First-principles data

crystal; space group; case; theory; result
ZnTi5N6; C2/m; neutral N vacancy; r²SCAN; total magnetic moment change ΔM upon vacancy formation 0.00 μB
ScTi2Pb; No. 63; -; r²SCAN; "equilibrium crystal shape (ECS) elongation 1; flatness of the Wulff construction 1.87; percentage of total facet area from the dominant form in the equilibrium morphology 43 %; weighted surface energy of the Wulff shape 1.22 J/m2; nanoparticle formation energy (size 5 nm) -0.106 eV atom⁻¹; sphericity of the equilibrium crystal shape 0.86"